{"compound": "NbPtAl2", "space_group": "I-4m2, no. 119", "method": "LDA (VWN)", "calculated electronic band gap [eV]": 0.00}